Computed values

Task: estimate the MACE-MPA-0 (machine-learned potential) result for the (11$\bar{2}$0) LaYO$_3$ surface in P$\bar{3}$m1, No. 164 (slab thickness = 3.8 Å).
Answer: specific surface energy 0.94 J/m²

Q: What does MACE-MPA-0 (machine-learned potential) give for the (11$\bar{2}$0) CuZn surface in R$\bar{3}$m, No. 166 (slab thickness = 6.5 Å)?
A: The specific surface energy is 1.13 J/m².

Q: What does DFT-PBE give for the (010) gamma-AlH$_3$ surface (slab thickness = 3.7 Å) (remark: doubtful: it includes the strain energy of another functional's geometry)?
A: The specific surface energy is 0.44 J/m².

Q: What does DFT (LDA) give for the (110) surface of MoSi2-type Au2Al in I4/mmm (11.7 Å film)?
A: The specific surface energy is 0.98 J/m².

Task: estimate the DFT-PBE result for the (010) TaNbW$_2$O$_8$ surface in Cmmm, No. 65 (slab thickness = 10.4 Å) (remark: doubtful: it includes the strain energy of another functional's geometry).
Answer: specific surface energy 1.34 J/m²

Task: estimate the PET-OMAD-S (machine-learned potential) result for the (10-10) surface of Nb2CN in R-3m (5.4 Å film).
Answer: specific surface energy 3.00 J/m²

Q: What does PET-OMAD-S (machine-learned potential) give for the (010) surface of Y3AlO6 in Cm (3.5 Å film)?
A: The specific surface energy is 0.95 J/m².

Task: estimate the DFT-r2SCAN result for the (001) epsilon-FeSi-type NiSi surface (slab thickness = 4.5 Å) (remark: doubtful: it includes the strain energy of another functional's geometry).
Answer: specific surface energy 1.03 J/m²

Task: estimate the PET-MAD-S 1.6 (machine-learned potential) result for the (001) ZrTiSi$_4$ surface in P2/c, No. 13 (slab thickness = 4.3 Å).
Answer: specific surface energy 1.89 J/m²

Task: estimate the DFT-PBEsol result for the (10-10) surface of RuCo in P-3m1 (6.9 Å film) (remark: doubtful: it includes the strain energy of another functional's geometry).
Answer: specific surface energy 2.97 J/m²

Task: estimate the PBE+rVV10L result for the (11$\bar{2}$0) Pb$_2$SSe surface in R$\bar{3}$m, No. 166 (slab thickness = 4.2 Å) (remark: doubtful: it includes the strain energy of another functional's geometry).
Answer: specific surface energy 0.33 J/m²

Q: What does PBE+rVV10L give for the (010) TiPtSi$_2$ surface in Pmn2$_1$, No. 31 (slab thickness = 10.9 Å) (remark: doubtful: it includes the strain energy of another functional's geometry)?
A: The specific surface energy is 1.86 J/m².

Task: estimate the DFT-PBE result for the (11$\bar{2}$0) PtSeTe surface in P3m1, No. 156 (slab thickness = 3.9 Å) (remark: doubtful: it includes the strain energy of another functional's geometry).
Answer: specific surface energy 0.57 J/m²

Task: estimate the DFT-PBEsol result for the (100) Ta$_2$TiC$_3$ surface in C2/m, No. 12 (slab thickness = 19.8 Å).
Answer: specific surface energy 1.94 J/m²

Task: estimate the DFT-PBEsol result for the (010) CdZn$_3$S$_4$ surface in Amm2, No. 38 (slab thickness = 4.7 Å).
Answer: specific surface energy 1.47 J/m²

Q: What does DFT-PBEsol give for the (100) surface of TiSi in Cmmm (5.4 Å film)?
A: The specific surface energy is 1.82 J/m².